First-principles data

r2SCAN+rVV10 predicts that CsHfO2F in P4/mmm, tetragonal has a density of 7.87 g/cm³, an energy above competing phases of 231 meV/atom and a cohesive energy of 6.06 eV/atom.
PBEsol gives Pd3Bi5Te in P3m1, trigonal a density of 10.81 g/cm³, an energy above competing phases of 28 meV/atom and a states at Fermi level of 0.45 per eV per atom.